Calculated properties

We ran r²SCAN on K on Ta's site in amorphous TaC (mean over sites) (remark: a learned potential made the glass) and found that its atoms-in-molecules (AIM) charge on K is 0.62 e, its Bader region volume of the K atom is 13.7 Å^3, its atomic magnetic moment of K is 0 Bohr magnetons and its dNN of K is 2.48 angstrom.